| Compound | Symmetry | Case | Functional | Result |
|---|---|---|---|---|
| HfZr2TiN4 | C2/m, No. 12 | - | PBEsol | density of states within about 0.2 eV of the Fermi energy 0.361 states/eV per atom |
| In2Ga5AlN8 | Cm, No. 8 | +4.5% biaxial strain in the (100) plane | PBE | calculated minimum vertical band gap 0.764 eV |